Calculated properties

| crystal | case | method | remark | result |
|---|---|---|---|---|
| thermal ALD of Ni2Si on Ni-terminated δ-Ni2Si(100) (axes b < a < c) from Ni(iPr-dad)2, then SiH3Cl | doses: 10 Pa for 2 s then 100 Pa for 10 s, with 5 s purges, iPr-dad: 1,4-diisopropyl-1,4-diazabutadiene | a mean-field microkinetic model on r²SCAN+rVV10//rev-vdW-DF2 (worse than guessing on published processes) | this model missed its lab check; growth from the precursor alone may be false; the model has no sink for the precursor's carbon, so any that stays limits growth; some by-products' volatility is assumed; saturation is unsure, as dense layers rebuild the surface; no growth of Ni2Si, with solid SiC favoured; that may be false, as this functional puts deposition too far uphill; a gap in growth may be false, as a full layer can jam in the model | net Ni growth per cycle (400 °C) 0.014 atoms/nm²; net Si growth per cycle (400 °C) 0.028 atoms/nm² |
| thermal ALD of NiSi2 on Si-terminated NiSi2(111) from NiCp2, then Si2Cl6, then H2 | doses: 10 Pa for 2 s then 100 Pa for 10 s then 100 Pa for 10 s, with 5 s purges | a mean-field microkinetic model on rev-vdW-DF2 (worse than guessing on published processes) | this model missed its lab check; growth from the precursor alone may be false; the model has no sink for the precursor's carbon, so any that stays limits growth; saturation is unsure, as dense layers rebuild the surface; no growth of NiSi2; that may be false, as this functional puts deposition too far uphill; not yet steady | net Ni growth per cycle (100 °C) 0.00 atoms/nm²; net Si growth per cycle (100 °C) 0.00 atoms/nm² |
| CpNi(η³-C3H5)/Si2H6 thermal ALD process for NiSi on Ni/Si-terminated NiSi(111) | doses: 10 Pa for 2 s then 100 Pa for 10 s, with 5 s purges | a mean-field microkinetic model on r²SCAN+rVV10//rev-vdW-DF2 (worse than guessing on published processes) | this model missed its lab check; the model has no sink for the precursor's carbon, so any that stays limits growth; no growth of NiSi, with solid C favoured; that may be false, as this functional puts deposition too far uphill | net Ni growth per cycle (400 °C) 0.00 atoms/nm²; net Si growth per cycle (400 °C) 0.00 atoms/nm² |